First-principles data

With PBEsol ΔSCF on r²SCAN geometries, we obtain for the point defect Ge<sub>Zn</sub> in zinc blende ZnSe (charge +2, atom: Zn with 4 Se at 2.42 to 2.57 Å, 4.1 Å from the defect) (remark: such values missed their lab check, which had only other elements) a change in zinc 2p binding energy from its perfect-crystal value of 0.70 eV.
Calculations on Ir in place of one Si atom 2.8 Å below the Si/Ti-terminated C54-TiSi2(131) surface (axes a < b < c, Ir relaxes off the site) with rev-vdW-DF2 (remark: this method missed its lab check on pure metals) yield an energy to replace one silicon atom with iridium using the elemental solids as reservoirs of 0.41 eV and a segregation energy relative to the equivalent site 4.6 Å below the surface (negative if this site is favored) of -0.59 eV.
With harmonic transition-state theory on rev-vdW-DF2, we obtain for (CH<sub>3</sub>)<sub>3</sub>CN ligand loss, Mo((CH<sub>3</sub>)<sub>3</sub>CN)2(N(CH<sub>3</sub>)<sub>2</sub>)2(ads) → Mo((CH<sub>3</sub>)<sub>3</sub>CN)(N(CH<sub>3</sub>)<sub>2</sub>)2(ads) + (CH<sub>3</sub>)<sub>3</sub>CN(ads), on Mo(321) with 7.8 O atoms/nm² preadsorbed (1.67 nm² surface supercell) (remark: this method missed its lab check on clean surfaces' barriers; may be too fast, as any rise to the separated fragments isn't counted) a log10 γ (reaction probability per gas-phase collision with the surface, no blocking by the layer, 300 °C) of 0.0.
Calculations on a Ga atom (bonded to 4 O; 2.79 Å from the defect) at interstitial H (charge +1; as a hydroxyl; nearest metals Zn at 2.4 Å, Ga at 2.4 Å, Ga at 2.6 Å, Zn at 2.6 Å and Ga at 2.8 Å) in amorphous Ga-Zn oxide (Ga:Zn = 2:1) with LAK on r²SCAN geometries (remark: such values missed their lab check; a learned potential made the glass; includes a lasting rearrangement of the glass) yield a ⁷¹Ga quadrupole coupling constant (C_Q) of 17.5 MHz.
With rev-vdW-DF2, we obtain for Sb on S's site in free-standing monolayer 1T-ZrS2 (remark: a lower bound, as the guest's own compounds aren't counted; not checked against measurements) a defect formation energy in the neutral charge state, Zr-rich limit, elemental solid Sb reference of 0.80 eV and a defect formation energy in the neutral charge state, S-rich limit, elemental solid Sb reference of 3.15 eV.
Calculations on heavily doped InSb (F-43m) with 1.56% substitution of In by Sn ([Sn] = 2.3×10²⁰ cm⁻³) (ordered neutral dopants, r2SCAN+rVV10 lattice parameters of the pristine host, spin-orbit coupling neglected) with LAK on r²SCAN geometries (remark: not checked against measurements; the sampled k-points may miss some valleys) yield a Fermi level position above the CBM of 0.785 eV.
With r²SCAN+rVV10, we obtain for aniline adsorbed on bare WC(0001), ending in W (molecular adsorption, coverage 1.14 nm⁻²) a shortest bond length between an C atom of the adsorbate and an W atom of the surface of 2.21 angstrom, a shortest bond length between an N atom of the adsorbate and an W atom of the surface of 2.29 angstrom, a maximum change in C–C bond length upon adsorption of 0.064 angstrom, a largest Δr(C–N) upon adsorption of 0.044 angstrom and a largest Δr(C–H) upon adsorption of 0.010 angstrom.
With DFT-r2SCAN, we obtain for an O atom (bonded to 1 In and 3 Zn; 3.02 Å from the defect) at an O vacancy (charge 0; the missing O was bonded to 1 In and 2 Zn; nearest metals Zn at 1.4 Å, Zn at 1.7 Å, In at 1.9 Å, Zn at 3.4 Å and Zn at 3.5 Å) in non-crystalline In-Zn oxide of metal composition In:Zn = 1:1 (remark: such values missed their lab check; a learned potential made the glass) a nuclear quadrupole coupling constant C_Q of ¹⁷O of -2.23 MHz and a η (EFG) of 0.70.
Calculations on an O atom (bonded to O and 2 Zr of the surface) of adsorbed atomic O on bare, unpassivated (-111) surface of the monoclinic polymorph of ZrO<sub>2</sub> (adsorbate coverage of 0.75 per nm²) with r²SCAN ΔSCF on r²SCAN+rVV10 geometries (remark: its lab check passed, but had no case like this) yield an O 1s initial-state shift vs. the substrate line of 1.99 eV.
With r²SCAN+rVV10//rev-vdW-DF2, we obtain for Al(C2H5)3 adsorbed on Al-terminated γ-TiAl(110) precovered with 8.8 CH3 per nm² (1.37 nm² surface supercell) (remark: the same calculation in rev-vdW-DF2 missed its lab check on clean surfaces; the surface itself rearranges; the layer has a lower arrangement that the search missed; the search may have missed a lower arrangement of the layer; may include a further rebuilding of the surface; the layer is metastable; the slab's lower magnetic state isn't used) an energy of adsorption (negative = exothermic) of -1.03 eV.
With transition-state theory on r²SCAN+rVV10, we obtain for a single Ag adatom at a B step (with a triangular microfacet) of Au(111) (remark: this method missed its lab check on barriers; only a scale, as the barrier is under 3 kT) a terrace hopping rate per path at 100 °C of 1.2e+11 s⁻¹, a terrace hopping rate per path at 250 °C of 2.3e+11 s⁻¹ and a terrace hopping rate per path at 400 °C of 3.4e+11 s⁻¹.
With HISS, we obtain for a missing sulfur atom with 2 added hydrogen atoms near the monolayer-MoS<sub>2</sub>/amorphous-HfO<sub>2</sub> interface (distance to interface 1 = 1.5 Å, in 1L-MoS<sub>2</sub>) (remark: one site in one model; the passivant doesn't stay bonded at the defect; a broken-symmetry spin state; its depth differs with its charge; not checked against measurements) a −ΔE for the capture of 2 free H atoms, with q = +1 before and after capture of 8.38 eV and a binding energy (positive if bound) relative to 2 free H atoms (Fermi level at mid-gap of monolayer MoS2) of 7.52 eV.
Calculations on an ordered monolayer of the thiol C4H10S (R-SH → RS* + ½ H2, R = butyl) on clean θ-TaN(0001) (Ta-terminated) (coverage 5.38 molecules nm⁻², 2 per surface cell) with rev-vdW-DF2 (remark: this kind of calculation missed its lab check) yield a d<sub>SAM</sub> (top uncoated-surface atom to top adsorbate atom, excl. H) of 6.6 angstrom.
Calculations on a surface Ru atom (bonded to 9 Ru, and to 2 C of the adsorbate; 0.1 Å above the adsorbate-free surface's top heavy atom; one of 2 alike) beside intact adsorbed (benzene)(1,3-cyclohexadiene)ruthenium on clean Ru(0001) (adsorbate coverage of 0.99 per nm²) with PBEsol ΔSCF on r²SCAN+rVV10 geometries (remark: its lab check passed, but had no case like this; partly dissociated, with a bond stretched by over 18%) yield a Ru 3d5/2 core-level binding energy (CLBE, Fermi-level reference, aligned to one measured peak) of 279.74 eV and a Ru 3d5/2 binding energy shift relative to the substrate peak of -0.25 eV.
Calculations on a Zn atom (bonded to 4 O at 1.94 to 2.14 Å) (the higher in coupling of 2 such) in non-crystalline Ga-Zn oxide of metal composition Ga:Zn = 1:1 (defect-free, melt-quenched sample 4) with DFT-r2SCAN (remark: such values missed their lab check; a learned potential made the glass) yield a nuclear quadrupole coupling constant C_Q of ⁶⁷Zn of 18.3 MHz and a η (EFG) of 0.46.
With r²SCAN ΔSCF on r²SCAN+rVV10 geometries, we obtain for a C atom (bonded to 2 H, N and C) of intact adsorbed BuNH2 on bare W(110) (coverage 0.88 per nm²) (remark: not checked against measurements) a core-level C 1s binding-energy shift (relative to C bonded to 2 H, N and C in gaseous BuNH2, after adding the adsorbate-free surface's work function) of -0.37 eV, an initial-state part of the C 1s shift (relative to C bonded to 2 H, N and C in gaseous BuNH2, after adding the adsorbate-free surface's work function) of 2.01 eV and a final-state (screening) part of the C 1s shift (relative to C bonded to 2 H, N and C in gaseous BuNH2, after adding the adsorbate-free surface's work function) of -2.38 eV.
With DFT-PBEsol, we obtain for the band of the Si-O stretch of OH bonded to Si (mixed with the bend of OH bonded to Si; motion of the slab's own bonds; 6 modes per cell) at the reacting site before the step Mo(CO)6 → Mo(CO)5* + CO on SiO<sub>2</sub>(101) (α-cristobalite, 4.9 single silanols/nm²) (1.6 nm² supercell) (remark: such values missed their lab check in r2SCAN+rVV10) an intensity-weighted mean harmonic frequency of 905 cm^-1.
With r²SCAN+rVV10, we obtain for the point defect Ag<sub>i</sub> in α-As<sub>2</sub>Se<sub>3</sub> a distance between Ag and its nearest neighbor Se in the +1 charge state of 2.70 angstrom and a distance between Ag and its nearest neighbor As in the -1 charge state of 2.49 angstrom.
With HISS, we obtain for O-vacancy defect in a-In-W-Zn-O of metal composition In:W:Zn = 3:1:2 (atomic) (remark: a learned potential made the glass; not checked against measurements) a standard deviation among sites of the lowest single-hop migration barrier of the vacancy, charge state +2 of 0.33 eV.
Calculations on a Ga atom (bonded to 4 O; to 5 O without the defect; 2.46 Å from the defect) at interstitial H (charge -1; as H on metal; nearest metals Ga at 1.5 Å, Ga at 2.5 Å, Ga at 2.8 Å, Ga at 3.0 Å and Ga at 3.2 Å) in non-crystalline Ga<sub>2</sub>O<sub>3</sub> with HSE06 on r²SCAN geometries (remark: such values missed their lab check; a learned potential made the glass; usually not the lowest form at this charge; includes a lasting rearrangement of the glass) yield a ⁷¹Ga quadrupole coupling constant (C_Q) of 18.7 MHz.
Calculations on an O atom (bonded to 4 Zn; 3.76 Å from the defect) at an O vacancy holding one H (charge +1; as H on metal; the missing O was bonded to 1 Ga and 2 Zn; nearest metals Ga at 1.8 Å, Zn at 1.9 Å, Zn at 2.4 Å, Zn at 3.3 Å and Zn at 3.4 Å) in non-crystalline Ga-Zn oxide of metal composition Ga:Zn = 1:2 with LAK on r²SCAN geometries (remark: such values missed their lab check; a learned potential made the glass) yield a nuclear quadrupole coupling constant C_Q of ¹⁷O of 4.04 MHz.
Calculations on Co at the Σ3 (111)[1-10] symmetric tilt grain boundary (coherent twin) in fcc Rh (substituting for Rh, 5.33 solute atoms per nm²) with DFT-r2SCAN yield a minimum Co-Rh distance of 2.64 angstrom, a Bader charge of the Co solute of 0.46 e, a change in grain boundary normal expansion with respect to the clean boundary of -0.07 angstrom and a Co dopant magnetic moment of 2.17 μ_B.
Calculations on a surface Hf atom (bonded to 6 O; 0.8 Å below the adsorbate-free surface's top heavy atom) beside intact adsorbed SiMe3(NHSiMe3) on bare, unpassivated (001) surface of the monoclinic polymorph of HfO<sub>2</sub> (adsorbate coverage of 0.95 per nm²) with r²SCAN+rVV10 (remark: the surface is metastable, as it has a lower form; at best metastable, as a reacted form is lower; a bond of the surface opens) yield a smallest bonded Hf–O distance of 2.03 angstrom and a maximum bond distance r<sub>max</sub>(Hf–O) of 2.25 angstrom.
Calculations on V<sub>Cu</sub>-N<sub>i</sub> in Cu in Fm-3m with PBEsol + defect scattering theory yield a dρ_0/dc (c → 0) of 9.73 μΩ cm per at.%.